Computed values

charge-compensated Ho-doped tetragonal HfO2 (P42/nmc) with Ho on 18.8% of cation sites and vacancies on 4.69% of O sites, σ = 0, single SQS configuration, Hf26Ho6O61
functional: r2SCAN+rVV10
remark: the tetragonal cell is distorted, and is tetragonal only on average; nearer to cubic than to tetragonal
effective CN of Ho: 7.2
average bond length of Ho: 2.316 Å
effective CN of Hf: 6.7
average bond length of Hf: 2.135 Å
effective CN of O: 3.5
average bond length of O: 2.158 Å